Task: estimate the DFT-r2SCAN result for brannerite-type zinc metavanadate.
Answer: C44 49.3 GPa, C55 45.5 GPa, C66 52.3 GPa, C15 -20.1 GPa, C25 -53.0 GPa and C35 -49.8 GPa

Task: estimate the DFT-r2SCAN result for NiPd5Au2 (Pbam, no. 55).
Answer: N(E_F) including spin-orbit coupling 0.67 per eV per atom